Calculations on PtNi3Al4 (space group P4/mmm) (+2% biaxial strain in the (100) plane) with PBEsol yield a density of electronic states g(E) within roughly 0.2 eV on either side of the Fermi level of 0.420 states/eV per atom.
With LDA, we obtain for Si₄Ge₃C (space group P4̄3m, #215) (uniaxial [111] strain of +3%) a density of electronic states g(E) within roughly 0.2 eV on either side of the Fermi level of 0.074 states/eV per atom.